DFT results

* AlN (Fm-3m), +1.6% biaxial strain in the (111) plane, other dimensions held: PBE+D4 energy relative to the unstrained cell 9.334 meV/atom, mean in-plane stress, positive in tension 11.00 GPa
* ordered Ta$_{0.75}$Nb$_{0.25}$S$_2$ (Pmm2): PBE+D3(BJ) longest distance from Ta to its first shell of neighbours 2.474 Å